Task: estimate the r2SCAN meta-GGA result for MnFe6CoB4 [Cmm2].
Answer: mean density of states in a window of roughly ±0.4 eV centred on E_F 0.469 states/eV per atom, spin polarisation in the vicinity of the Fermi level -34.78 % and maximum local spin moment 2.828 Bohr magnetons

Task: estimate the AM05 result for BaSrTiRuO6 [F-43m].
Answer: mean density of states in a window of roughly ±0.4 eV centred on E_F 0.335 states/eV per atom, spin polarisation in the vicinity of the Fermi level -23.55 % and maximum local spin moment 1.285 Bohr magnetons

Q: What does r2SCAN+SOC give for Au substituting for Pt (next to 8 Pt and 4 Zn) in Pt5Pd2Zn [I4/mmm] (1 in 25)?
A: The mean density of states in a window of roughly ±0.4 eV centred on E_F is 0.943 states/eV per atom.

Task: estimate the HSE06 hybrid DFT result for CaIn2Ga2 [I4/mmm].
Answer: mean density of states in a window of roughly ±0.4 eV centred on E_F 0.241 states/eV per atom

Q: What does HSE06 hybrid DFT give for P substituting for Te in Cu3NiTe4 [P-43m] (1 in 16) (remark: doubtful: the cells may differ in a second way, such as a distortion that only some of them made, so their differences needn't come from the stated change)?
A: The mean density of states in a window of roughly ±0.4 eV centred on E_F is 0.406 states/eV per atom.

Q: What does MS-B86bl give for neutral antisite calcium on the silver sublattice (site 2 of 5) in Ca₂Ag₇Al₃ [P2/m] (simulation box of 24 atoms)?
A: The mean density of states in a window of roughly ±0.4 eV centred on E_F is 0.385 states/eV per atom.

Q: What does DFT (PBEsol) give for CaAuAlGe [R3m]?
A: The mean density of states in a window of roughly ±0.4 eV centred on E_F is 0.309 states/eV per atom.

Q: What does r2SCAN meta-GGA give for carbon at the nitrogen position (site 4 of 6) in Hf₃Ta₂NbN₆ [P3m1] (1/24 substitution)?
A: The mean density of states in a window of roughly ±0.4 eV centred on E_F is 0.278 states/eV per atom.

Task: estimate the DFT-LDA result for a neutral Ga-on-Mg antisite in Ca2Mg3Ga [R-3m] (24-atom cell).
Answer: mean density of states in a window of roughly ±0.4 eV centred on E_F 0.582 states/eV per atom

Task: estimate the DFT (PBEsol) result for NiAuZn₆ [P4/mmm].
Answer: mean density of states in a window of roughly ±0.4 eV centred on E_F 0.285 states/eV per atom

Task: estimate the DFT-LDA result for Pd₅AgSi [P4/mmm].
Answer: mean density of states in a window of roughly ±0.4 eV centred on E_F 0.581 states/eV per atom

Task: estimate the DFT-LDA result for MnCoSb [Fm-3m].
Answer: mean density of states in a window of roughly ±0.4 eV centred on E_F 0.581 states/eV per atom, spin polarisation in the vicinity of the Fermi level -6.68 % and maximum local spin moment 3.378 Bohr magnetons

Q: What does r2SCAN+SOC give for neutral nitrogen at an interstitial site in HfPdZn₄ [P6/mmm] (simulation box of 36 atoms)?
A: The mean density of states in a window of roughly ±0.4 eV centred on E_F is 0.306 states/eV per atom.

Q: What does HISS give for phosphorus at the carbon position (site 3 of 3) in Hf₄Ti₄C₅ [R3m] (1/10 substitution)?
A: The mean density of states in a window of roughly ±0.4 eV centred on E_F is 0.296 states/eV per atom.

Q: What does r2SCAN meta-GGA give for W substituting for Nb in NbGe2 [P6422] (1 in 9)?
A: The mean density of states in a window of roughly ±0.4 eV centred on E_F is 0.330 states/eV per atom.

Task: estimate the mBEEF result for Sc₃O [P6₃22].
Answer: mean density of states in a window of roughly ±0.4 eV centred on E_F 1.151 states/eV per atom

Q: What does HSE06 hybrid DFT give for In substituting for Ga (site 1 of 3) in Sr2Pd3AuGa4 [P-4m2] (1 in 16)?
A: The mean density of states in a window of roughly ±0.4 eV centred on E_F is 0.419 states/eV per atom.

Q: What does r2SCAN-L give for 6R-TaSe₂ [R3m]?
A: The mean density of states in a window of roughly ±0.4 eV centred on E_F is 0.558 states/eV per atom.

Task: estimate the vdW-DF2 result for Ag4PtCu3 [C2/m].
Answer: mean density of states in a window of roughly ±0.4 eV centred on E_F 0.263 states/eV per atom

Q: What does HISS give for a neutral aluminum vacancy defect (next to 6 Al, 2 Pt, 4 Rh and 2 Ru) in RuRhPtAl₃ [Amm2] (simulation box of 24 atoms)?
A: The mean density of states in a window of roughly ±0.4 eV centred on E_F is 0.144 states/eV per atom.

Q: What does optB86b-vdW give for a neutral boron vacancy defect in Zr₂MoB₆ [P6/mmm] (simulation box of 27 atoms)?
A: The mean density of states in a window of roughly ±0.4 eV centred on E_F is 0.295 states/eV per atom.

Q: What does r2SCAN+SOC give for gold at the copper position in MgCu₂SbS₄ [I-42m] (1/8 substitution) (remark: doubtful: the average over energy may be far from the value at the Fermi level itself, and can even change the other way)?
A: The mean density of states in a window of roughly ±0.4 eV centred on E_F is 0.305 states/eV per atom.

Task: estimate the DFT (PBEsol) result for silver at the palladium position (next to 6 Pd and 8 Sc) in Sc₄RhPd₃ [P4/mmm] (1/12 substitution).
Answer: mean density of states in a window of roughly ±0.4 eV centred on E_F 0.684 states/eV per atom

Task: estimate the DFT (PBEsol) result for chromium at the nickel position in delta-Al₃Ni₂ (1/12 substitution).
Answer: mean density of states in a window of roughly ±0.4 eV centred on E_F 0.345 states/eV per atom, spin polarisation in the vicinity of the Fermi level -3.69 %, total magnetic moment per cell 3.004 Bohr magnetons and maximum local spin moment 2.422 Bohr magnetons

Task: estimate the DFT-LDA result for Cd substituting for Cu in CaNi3CuB [P6/mmm] (1 in 6).
Answer: mean density of states in a window of roughly ±0.4 eV centred on E_F 0.385 states/eV per atom

Task: estimate the PBEsol+SOC result for Pt₂InS₃ [P-3m1].
Answer: mean density of states in a window of roughly ±0.4 eV centred on E_F 0.310 states/eV per atom

Task: estimate the HSE06 hybrid DFT result for Mg₃Y₂Au₂ [Cmmm].
Answer: mean density of states in a window of roughly ±0.4 eV centred on E_F 0.441 states/eV per atom

Q: What does HSE06 hybrid DFT give for a neutral Ni-on-Cu antisite (4-fold site) in Sr2Cu3NiAs4 [P-4m2] (30-atom cell)?
A: The mean density of states in a window of roughly ±0.4 eV centred on E_F is 0.336 states/eV per atom.

Q: What does DFT (PBEsol) give for tantalum at the indium position in fluorite-type PtIn₂ (1/16 substitution)?
A: The mean density of states in a window of roughly ±0.4 eV centred on E_F is 0.477 states/eV per atom.

Q: What does DFT (PBEsol) give for Ca₂SiTe₄ [Cmmm]?
A: The mean density of states in a window of roughly ±0.4 eV centred on E_F is 0.316 states/eV per atom, the G_VRH is 16.62 GPa, the E_VRH is 42.23 GPa, the Poisson's ratio (Voigt–Reuss–Hill average) is 0.271, the polycrystalline P-wave velocity is 3.451 km/s and the polycrystalline shear wave velocity is 1.935 km/s.

Q: What does r2SCAN+SOC give for a neutral germanium vacancy defect (10-fold site) in HfTi₃Ge₂Si₆ [C2] (simulation box of 36 atoms)?
A: The mean density of states in a window of roughly ±0.4 eV centred on E_F is 0.407 states/eV per atom.

Q: What does HISS give for neutral nitrogen at an interstitial site in YNb₂Fe₂ [I4/mmm] (simulation box of 25 atoms)?
A: The mean density of states in a window of roughly ±0.4 eV centred on E_F is 0.472 states/eV per atom.